DFT results

| Crystal | System | Functional | Remark | net atomic charge of Cl from Bader analysis, defect charge state +3 [e] |
|---|---|---|---|---|
| α-tellurium(IV) oxide | Cl_i center | r2SCAN meta-GGA | this charge state isn't settled | 0.19 |